CH2NCH adsorbed on Cu(111) by r2SCAN+rVV10//rev-vdW-DF2 (remark: the same calculation in rev-vdW-DF2 missed its lab check) -> ΔEf (vs. CH4(g), NH3(g), H2(g)) 4.17 eV
gaseous PtH, name: platinum monohydride by ωB97M-V without VV10//ωB97X-D3(BJ) (remark: not checked against measurements) -> average static electronic dipole polarizability 5.37 Å³
an O vacancy in amorphous InGaZnO4 of low density (4.75 g/cm³), 168-atom sample no. 6 by HSE06 + transition-state theory with r2SCAN prefactors (remark: a learned potential made the glass; not checked against measurements) -> log₁₀ Dq (cm² s⁻¹), q = +2, at 100 °C -24.6, log₁₀ Dq (cm² s⁻¹), q = +2, at 200 °C -19.5, log₁₀ Dq (cm² s⁻¹), q = +2, at 300 °C -16.1, log₁₀ Dq (cm² s⁻¹), q = +2, at 400 °C -13.7
gas-phase dissociation GeCl3(OPh)⁺ → GeCl3⁺ + OPh by ωB97M-V//ωB97X-D3(BJ) (remark: not checked against measurements) -> dissociation energy at 0 K 2.98 eV
Gd-doped layered hexagonal AlN (16.7% of cation sites, layers held flat), fully relaxed Al40Gd8N48 supercell, one special quasi-random structure by r2SCAN+rVV10 (remark: the same calculation in HSE06 missed its lab check; 4f levels left out) -> calculated band gap (counting any defect levels) 2.53 eV
EtCOOH adsorbed on hydroxylated monoclinic HfO2(-111), with 2.3 terminal OH and 2.3 bridging OH per nm², not dissociated, surface concentration 0.76E14 cm-2 by r2SCAN+rVV10 (remark: at best metastable, as a reacted form is lower in r2SCAN+rVV10) -> E_def(surface) 0.49 eV, E_def(adsorbate) 0.53 eV, interaction energy of the strained adsorbate and surface in the distortion/interaction analysis -2.71 eV, nonlocal dispersion component of E_ads -0.33 eV
aluminum nitride (AlN), substitutional cerium on the aluminum site, charge state +1 by HSE -> Ce–N interatomic distance (3 closest N neighbours) 2.13 Å, Ce–N bond-stretching force constant (3 nearest N neighbours) 11.0 eV/Å², distance between Ce and its 4th closest N neighbour 2.20 Å, spring constant along the line from cerium to the 4th closest nitrogen atom 8.0 eV/Å²
AB-type thermal ALD process (A = W((CH3)3CN)2(N(CH3)2)2, B = SiH3N(CH3)2) for WSi2 on Si-terminated tetragonal WSi2(112), doses: 10 Pa for 2 s then 100 Pa for 10 s, with 5 s purges by a mean-field microkinetic model on RPBE//rev-vdW-DF2 (worse than guessing on published processes) (remark: this model missed its lab check; growth from the precursor alone may be false; the model has no sink for the precursor's carbon, so any that stays limits growth; saturation is unsure, as dense layers rebuild the surface; no growth of WSi2; that may be false, as this functional puts deposition too far uphill) -> net number of Si atoms deposited per unit area per cycle at 100 °C 0.00 atoms/nm², net number of W atoms deposited per unit area per cycle at 100 °C 0.00 atoms/nm², net number of Si atoms deposited per unit area per cycle at 200 °C 0.00 atoms/nm², net number of W atoms deposited per unit area per cycle at 200 °C 0.00 atoms/nm², net number of Si atoms deposited per unit area per cycle at 300 °C 0.00 atoms/nm², net number of W atoms deposited per unit area per cycle at 300 °C 0.00 atoms/nm²
gas-phase dissociative ionization e⁻ + AgMe → Ag + CH3⁺ + 2 e⁻ by r2SCAN-D4//ωB97X-D3(BJ) (remark: not checked against measurements) -> thermochemical onset at 0 K 11.89 eV
amorphous In-Ga-Zn oxide (In:Ga:Zn = 2:1:1), O atom (neighbours Zn at 1.99 Å (which has 4 O), Ga at 2.03 Å (5 O), In at 2.13 Å (5 O), In at 2.15 Å (5 O)), defect-free, quenched sample 1, 1 eV broadening, energy scale calibrated to ZnO's measured peak by LAK with a full core hole on r2SCAN geometries (remark: such values missed their lab check; a learned potential made the glass) -> O K-edge absorption onset at a cross section of 0.25 Mb 532.08 eV, centre of gravity of the oxygen K-edge X-ray absorption spectrum over 528–548 eV 538.44 eV, energy position of peak 1 of 4 in the O K-edge X-ray absorption near-edge structure 534.6 eV, O K-edge XAS peak position (peak 2 of 4) 539.0 eV, E_peak (O K-edge absorption, peak 3 of 4) 541.5 eV, X-ray absorption peak energy Ep (O K edge, 4th of 4 peaks) 546.8 eV
(110)-oriented silicon with hydrogen surface termination outside the reaction site, band of the Si-H stretch of SiH bonded to three Si (2 modes per cell) at the reacting site before the step PH3(g) → PH2* + H* (at two bonded surface atoms (bare Si and bare Si)), 1.3 nm² surface cell by rev-vdW-DF2 (remark: not checked against measurements) -> infrared intensity per cell for polarization perpendicular to the surface 20 km/mol
YSi (space group Cmcm), stoichiometric crystal by r2SCAN + transition-state theory with r2SCAN vibrations (remark: this method missed its lab check on diffusion in compounds; a lower path may exist) -> activation energy for net-transport (not tracer) diffusion of Si along the b axis at 300 °C 4.39 eV, base-10 logarithm of the net-transport diffusion coefficient of silicon along [010], as distinct from its tracer value, in cm²/s at 100 °C -58.7, base-10 logarithm of the net-transport diffusion coefficient of silicon along [010], as distinct from its tracer value, in cm²/s at 300 °C -37.9, base-10 logarithm of the net-transport diffusion coefficient of silicon along [010], as distinct from its tracer value, in cm²/s at 400 °C -32.2, pre-exponential D0 for net mass transport of Si along [010], non-tracer 5 cm²/s, activation volume for net-transport (non-tracer) diffusion of Si along the b axis 0.21 atomic volumes
gas-phase reaction Zr(NEtMe)4 → ZrH(NEtMe)3 + MeN=CHMe by transition-state theory on r2SCAN-D4//PBE0-D3(BJ) (remark: not checked against measurements; the saddle lies below the separated products) -> log10(k∞/s⁻¹) at 200 °C -4.4, log10(k∞/s⁻¹) at 300 °C -1.3, log10(k∞/s⁻¹) at 400 °C 0.8
HfO2 (Pca2₁) doped with Ti at 6.25% of the cation sublattice, (001) film, equibiaxial strain -1%, one SQS realization, cell contents Hf30Ti2O64 by HSE06 on r2SCAN+rVV10 geometries (remark: not checked against measurements) -> calculated band gap (counting any defect levels) 4.71 eV
CH3NH(ads) → CH3(ads) + NH(ads) on Mo5Si3(110) with Si termination by rev-vdW-DF2 -> TS C···N distance (bond cleavage) 2.09 Å, magnitude of the TS imaginary frequency with the slab atoms held fixed 662 1/cm, net adsorbate charge at the transition state from Bader analysis -0.68 e, change in forward activation energy on including zero-point energy -0.15 eV
chlorine-passivated Si0.5Ge0.5(100)-(2×1) surface with a single Cl on every dimer atom, reaction Ge2H6 → GeH2(GeH3)* + H*, in-plane cell area 1.22 nm², pressure of the gas 10 Pa by transition-state theory on rev-vdW-DF2//r2SCAN+rVV10 (remark: this method missed its lab check on sticking probabilities; a lower, reacted state exists; one random arrangement of the alloy; the product can fall back, so it assumes a further step that takes 1 s; with estimated vibrations) -> log10 of the site-normalized net reaction rate in s⁻¹ at 150 °C, with competing channels neglected -16.1, log10 of the site-normalized net reaction rate in s⁻¹ at 250 °C, with competing channels neglected -15.3, log10 of the site-normalized net reaction rate in s⁻¹ at 350 °C, with competing channels neglected -14.9, log10 of the site-normalized net reaction rate in s⁻¹ at 450 °C, with competing channels neglected -14.7
the aqueous cleavage of the Ta-N bond of TaO(OH)2-NHTaO(OH)2 (a cluster model of the oxidised surface of a nitride of Ta) by acid hydrolysis with H3O⁺, 3 further explicit waters, etchant at 1 mol/L, hydrolysis by PBE0-D3(BJ)/SMD//B3LYP-D4 (remark: this method missed its lab check; includes the metal's uptake of water; the metal may hold too few waters; forms with a further bridge, which can be much lower, were left out) -> G_rel of the reactant complex (RC) at 25 °C, with the infinitely separated reactants set to zero -83.4 kJ mol⁻¹, ΔG‡ (Ta–N cleavage, 25 °C, vs. separated reactants) -44.2 kJ mol⁻¹, Gibbs free energy of the product complex relative to the separated reactants at 25 °C -110.9 kJ mol⁻¹
first intermediate in the aqueous cleavage of the Si-O bond of Si(OSiH3)F2-OSiH3 (a cluster model of SiO2) by water (helped by ethylenediamine), 3 further explicit waters, etchant at 1 mol/L, associative path; at this point: adduct by B3LYP-D4/C-PCM -> Si–O_LG distance (LG: leaving group) 1.645 Å
Ir(111), with a quarter layer of O in fcc hollows (2×2), Zr atom (bonded to 4 N, and to O and Ir of the surface) of intact adsorbed Zr(NMe2)4, coverage 0.98 per nm² by PBEsol ΔSCF on r2SCAN+rVV10 geometries (remark: its lab check passed, but had no case like this; its calibration, in a metal, may not carry over; less sure for a transition metal in a compound) -> Zr 3d5/2 binding energy (referenced to the Fermi level, calibrated to one measured line) 179.90 eV
SiO2(101) (α-cristobalite, single SiOH: 4.9 nm⁻²), Cl atom (bonded to B; accepting an H bond from O; one of 2 alike) of intact adsorbed BCl3, at a coverage of 0.61/nm² by HSE06 ΔSCF on r2SCAN+rVV10 geometries (remark: not checked against measurements) -> Cl 2p3/2 binding energy shift relative to Cl bonded to B in gas-phase BCl3 -1.87 eV
gas-phase reaction Sc(guan)3 → Sc(guan)2 + guan, guan: N,N'-diisopropyl-2-dimethylamidoguanidinato by r2SCAN-D4//PBE0-D3(BJ) (remark: not checked against measurements; the functionals disagree widely) -> bond dissociation energy at 298 K (as an enthalpy) 433.7 kJ mol⁻¹
h-boron nitride (space group P63/mmc, #194), substitutional cobalt on the boron site by DD-RSH-CAM -> minimum Co–N interatomic distance in charge state -2 1.92 Å, distance of the Co atom from the lattice site, charge -2 1.10 Å
magnesium oxide (MgO), substitutional nickel on the magnesium site, charge q = 0, 2S = 2 by r2SCAN + T-matrix (remark: not checked against measurements; leaves out scattering by the defect's spin or reorientation) -> resonance frequency for phonon scattering 6.1 THz
H-adsorbed Al(110) (θ = 13.3 H/nm², initially adsorbate-free surface), reaction 1/2 H2(g) → H(surface), 0.90 nm² supercell by rev-vdW-DF2//r2SCAN+rVV10 (remark: r2SCAN+rVV10 missed its lab check; a rebuilt layer, which a real surface needn't reach) -> ΔEr averaged over coverage from 0 to this value 0.01 eV, average ΔE of reaction over the coverage range from 8.9 per nm² to the present coverage 0.01 eV
the gas-phase reaction Ta(NEt2)5 + HF → TaF(NEt2)4 + HNEt2 by ωB97M(2)//PBE0-D3(BJ) (remark: not checked against measurements; the barrier from the reactants' complex may be much higher) -> single-step enthalpy of the transition state relative to separated reactants at 298 K 0.7 kJ mol⁻¹
unsupported (11-20) slab of corundum-type α-Al2O3 (space group R-3c) containing 6 cation layers, top and bottom surfaces each with 4 H2O added per 36 Å², Miller indices of the 4.8 × 4.8 × 13.0 Å cell by r2SCAN+rVV10 (remark: the same calculation in HSE06 missed its lab check; some molecules are loosely bound and turn easily; sensitive to the arrangement of H; the k-mesh can miss a band edge) -> ionisation energy I from bulk Ev at the face with higher E_vac 6.84 eV, bulk-based ionization potential (IP) of the surface with lower E_vac 6.32 eV
a free-standing (001) film of 6 cation layers cut from polar orthorhombic (Pca21) Hf0.5Zr0.5O2, polar axis c, Hf and Zr in alternate planes, with 1 HF taken up on each face per 26 Å² cell, faces named by its polarization as cut by r2SCAN on r2SCAN+rVV10 geometries (remark: not checked against measurements; the film left that phase as it relaxed, and what it became depends on the search) -> surface excess energy per unit area relative to the parent crystal and gaseous HF at 0 K, averaged over both sides 0.446 J m⁻², relative energy ΔE taking the bulk m-phase (P21/c) and isolated HF at 0 K as zero 177.9 meV per cation
TaMoN (space group P4/nmm), r2SCAN structure by r2SCAN+SOC + Boltzmann transport with a constant mean free path (remark: not checked against measurements; the lattice has imaginary phonons at 295 K in one or more functionals) -> three-axis average of the transverse orbital MR at a field-mean free path product of 100 T nm 0.75 %, three-axis average of the transverse orbital MR at a field-mean free path product of 1000 T nm 30 %, three-axis-averaged longitudinal orbital magnetoresistance at Bλ = 100 T·nm 0.18 %, three-axis-averaged longitudinal orbital magnetoresistance at Bλ = 1000 T·nm 4.1 %
a free-standing (-111) film of 6 cation layers cut from monoclinic (P21/c) HfO2, bare, doped with 1 Ta for Hf and 1 N for O per 44 Å² cell, dopants in the second cation layer by r2SCAN+rVV10 (remark: not checked against measurements) -> mean effective coordination number (ECoN) of Ta 6.8, average Ta bond length 2.064 Å, average q_Bader(Ta) 2.92 e, mean number of cations bound to N 4, average N bond length 2.120 Å, average q_Bader(N) -1.63 e
anatase titanium dioxide (space group I41/amd, #141), substitutional nickel on the titanium site, μi = μi(pure element) for every species by r2SCAN with HSE06 band edges (remark: not checked against measurements) -> defect formation energy with EF halfway between the VBM and CBM 8.34 eV, energetically most favorable charge state, Fermi level halfway between VBM and CBM -1 e
tetragonal Hf3Ir5B2 (hafnium iridium boride) (space group P4/mbm, #127), r2SCAN-relaxed structure by HSE -> average Fermi velocity 9.49 ×10⁵ m/s
orthorhombic titanium monosilicide (TiSi) (space group Pnma, #62), (101) facet, outer planes as cut: Si/Si/TiSi/Ti at depths of 0.0/0.8/1.2/2.2 Å, axes: 6.5 × 3.6 × 5.0 Å by optB88-vdW//rev-vdW-DF2 (remark: not checked against measurements) -> WF 5.14 eV